Formula	Symmetry	System	Method	Remark	Result
O4SnZn2	P4122, No. 91	Mg_Sn, atoms exchanged with reservoirs of the pure elements	rev-vdW-DF2 with HSE06 band edges	not checked against measurements	formation energy with Fermi level in mid gap 0.88 eV; most stable charge with Fermi level in mid gap -1 e
zinc-blende BP	-	Cd_B, atoms exchanged with reservoirs of the pure elements	rev-vdW-DF2 with HSE06 band edges	not converged with the cell's size; not checked against measurements	formation energy with Fermi level in mid gap 5.28 eV; most stable charge with Fermi level in mid gap -1 e
AlGaSb2	P-4m2, No. 115	Co_Al, ordered alloy, chemical potentials referenced to the elemental phases	r2SCAN+rVV10 with HSE06 band edges	not checked against measurements	formation energy with Fermi level in mid gap 1.50 eV; most stable charge with Fermi level in mid gap -1 e
Al8As7Sb	F-43m, No. 216	I_As, ordered alloy, 4-fold Al-coordinated 4b site, mean host bond length 2.48 Å, pure-element chemical potentials	HSE06	not checked against measurements	formation energy with Fermi level in mid gap 1.93 eV; most stable charge with Fermi level in mid gap 2 e; formation energy with Fermi level at valence band top (charge +2) 0.27 eV; formation energy with Fermi level at valence band top (charge +1) 1.59 eV; formation energy with Fermi level at valence band top (charge 0) 3.05 eV